Simulation summary

Q: What does HSE06 give for Au_Bi (6-fold site) in pilsenite (Bi₄Te₃) (sublattice concentration 1/16)?
A: The substitution energy E_sub is 0.81 eV.

Q: What does SevenNet-l3i5 (machine-learned potential) give for Co_Cu in La₅CuBi₃ in P6₃/mcm (sublattice concentration 1/4)?
A: The substitution energy E_sub is 0.11 eV.

Q: What does PBEsol give for Co_Ni in PdNiF₆ in R3̄ (sublattice concentration 1/4)?
A: The substitution energy E_sub is -0.41 eV.

Task: estimate the r²SCAN result for Hg_In (next to 2 Ir) in BaIrIn₄ in Pmma (sublattice concentration 1/16).
Answer: substitution energy E_sub 0.68 eV

Task: estimate the PET-OMat-S (machine-learned potential) result for P_Se (next to 4 Cd) in Cd₃Hg₃S₄Se₂ in P3m1 (sublattice concentration 1/6).
Answer: substitution energy E_sub 1.90 eV

Task: estimate the TM result for As_Ge in Ta₆AlGe in Pm3̄ (sublattice concentration 1/4) (remark: doubtful: it includes the strain energy of another functional's geometry).
Answer: substitution energy E_sub -0.09 eV

Task: estimate the SevenNet-0 (machine-learned potential) result for O substituting for C (site 1 of 2) in Hf8C4N in R-3m (1 in 8).
Answer: substitution energy E_sub -3.48 eV

Task: estimate the r²SCAN+D4 result for As_S in LiLuS₂ in R3̄m (sublattice concentration 1/14).
Answer: substitution energy E_sub 3.58 eV